Simulation summary

We ran DFT (PBEsol) on NaAlS2 (R-3m) and found that its c13 is 27.36 GPa, its c33 is 105.5 GPa, its c44 is 33.44 GPa, its Poisson's ratio from the Hill-averaged bulk and shear moduli is 0.230, its longitudinal sound speed in the polycrystalline material is 6.677 km s⁻¹ and its vt (polycrystal) is 3.952 km s⁻¹.
We ran vdW-DF3-opt2 on SrLi2S2 (P-3m1) and found that its c13 is 27.34 GPa, its c33 is 94.98 GPa, its c44 is 36.77 GPa, its Poisson's ratio from the Hill-averaged bulk and shear moduli is 0.209, its longitudinal sound speed in the polycrystalline material is 5.743 km s⁻¹ and its vt (polycrystal) is 3.484 km s⁻¹.